Calculations on Hg5Se4Te (I-4m2) (-1% uniaxial strain along [001]) with MACE-MPA-0 (machine-learned potential) (remark: without LO-TO splitting) yield an ω_max(Γ) of 152 cm⁻¹. With DFT (PBE), we obtain for Cr1 Fe1 Ni2 P2 (P-62m) a net magnetization of 0.55 μB/atom. Calculations on In3GaSe2S2 (P3m1) (+3% biaxial strain in the (0001) plane) with PBE+D3(BJ) yield a lattice strain perpendicular to the (0001) planes of -2.627 %. With DFT (PBEsol), we obtain for HgSnN2 (R3m) a cell length a of 3.570 Å, a cell length c of 17.67 Å, a crystal density of 8.873 g/cc, an average nearest-neighbour interatomic distance of 2.108 Å, a shortest N nearest-neighbour distance of 2.021 Å and a d_max from N to its first coordination shell of 2.367 Å. With r2SCAN meta-GGA, we obtain for ordered SrZr0.25Ti0.75O3 (Pmmm) (+1% biaxial strain in the (010) plane) an average volume per atom of 12.7 Å³/atom. Calculations on Au1 Mn1 Sb1 (P4/nmm) with DFT-LDA yield a cell length a of 4.576 Å, a cell length c of 5.530 Å, a crystal density of 10.71 g/cc and an average nearest-neighbour interatomic distance of 2.628 Å. Calculations on CSi11 (R3) with optB88-vdW (remark: doubtful: it includes the strain energy of another functional's geometry) yield a formation energy from the elements of 0.11 eV atom⁻¹. With DFT (PBEsol), we obtain for Al1 As4 B4 N1 (R3m) (remark: without LO-TO splitting) an ω_max(Γ) of 889 cm⁻¹. With rigid-ion Morse (force field), we obtain for ordered Mg0.75Zn0.25O (Cmmm) (-3% biaxial strain in the (001) plane, other dimensions held) a lowest optical phonon frequency at Γ (imaginary shown as negative) of 195.1 cm⁻¹. With MACE-MPA-0 (machine-learned potential), we obtain for C1 N1 Zr2 (P4/mmm) (+3% uniaxial strain along [001], other dimensions held) a total energy per atom referenced to zero strain of 16.68 meV/atom and a uniaxial tensile stress (negative in compression) of 13.33 GPa. Calculations on an atomically thin sheet of Al1 Cl3 with DFT (PBEsol) yield an ionization potential (IP) of 7.79 eV. Calculations on As2 Hf1 Li5 N1 (P4/mmm) with MACE-MPA-0 (machine-learned potential) yield an average volume per atom of 14.7 Å³/atom. With PBE+D3(BJ), we obtain for Bi4P3Cl3 (C2/m) (-2.25% biaxial strain in the (001) plane) a cell length a of 18.90 Å, a lattice constant b of 3.485 Å, a cell length c of 7.508 Å, a crystal density of 7.013 g/cc, an average nearest-neighbour interatomic distance of 2.750 Å and a shortest P nearest-neighbour distance of 2.298 Å. Calculations on an atomically thin sheet of Al6 S1 Se5 with DFT (PBE) yield an ionization potential (IP) of 5.82 eV. Calculations on Cu2 O4 Pd1 (I41/a) with r2SCAN meta-GGA yield a formation energy from the elements of -0.56 eV atom⁻¹. With HSE03, we obtain for Hf1 O4 Si1 (F-43m) a computed energy band gap of 6.06 eV. Measurements on Hf1 O4 Si1 (amorphous) find a band gap of 6.0 eV. Calculations on B2 TiZn with AM05 yield an average volume per atom of 14.9 Å³/atom. With MACE-MPA-0 (machine-learned potential), we obtain for Cu3 Ni1 Pt2 (P-3m1) a formation energy from the elements of -0.06 eV atom⁻¹. With DFT-LDA, we obtain for Ba1 Ge1 (P63/mmc) (started as NiAs type) a crystal density of 5.152 g/cc, an average nearest-neighbour interatomic distance of 3.344 Å, a cell length c of 9.594 Å and a closest interatomic contact involving barium of 3.344 Å. With HSE06@PBE, we obtain for ordered Ba0.5Sr0.5ZrO3 (Fm-3m) (-2.4% biaxial strain in the (001) plane) a computed Eg^dir of 5.173 eV. With DFT (PBEsol), we obtain for C3 Ge2 Zn2 (R3m) a density of states N(E) averaged over approximately EF ± 0.2 eV of 0.162 states/eV per atom. With HSE06@PBE, we obtain for ordered GaP0.5As0.5 (Pm) (+1.2% biaxial strain in the (010) plane) a computed Eg^dir of 1.845 eV. Experimentally, GaP0.5As0.5 (alloy, F-43m) has a smallest direct gap of 2.04 eV (polycrystal, 1e+17 carriers per cm³, 300 K, electroreflectance). With DFT (PBEsol), we obtain for F2 Pb1 (P42/mnm) an energy relative to the Pnma phase of 62.79 meV/atom. Calculations on ZnO (F-43m) with DFT (PBEsol) yield a computed Eg^dir of 0.583 eV. When ZnO (F-43m) is measured, the band gap is 3.27 eV (zinc blende).